First-principles data

According to PBEsol ΔSCF on r2SCAN+rVV10 geometries, a Xe atom (no bond to the surface) of reacted XeF2 (split into Xe (with no bond to the surface) and 2 × F (on Si)) on bare Si0.5Ge0.5(100), with buckled dimers (p(2×2)) (coverage 0.82 per nm²) (remark: not checked against measurements; one random arrangement of the alloy; other products may be lower) has a ΔE_B(Xe 3d5/2) relative to Xe bound to 2 F in XeF2(g) of -4.33 eV.